According to r²SCAN+rVV10, NH3 on clean amorphous InGaZnO4 (coverage 0.86 × 10¹⁴ cm⁻², molecular state) (remark: not checked against measurements; one small patch, and a learned potential made the glass) has an adsorption energy E_ads (negative = exothermic) of -1.65 eV.